First-principles data

trigonal Br2 Ni2 Se1 (P-3m1) | r²SCAN+rVV10 | largest atomic magnetic moment 1.34 μB | magnetisation μ$_{0M}$ 0.00 T | energy of the lowest non-ferromagnetic order relative to the ferromagnetic state -233.1 meV per magnetic atom